Simulation summary

| Formula | Space group | Functional | Computed Eg [eV] |
|---|---|---|---|
| Ca2Fe2TaN5 | Cmc2_1 | r2SCAN | 0.9 |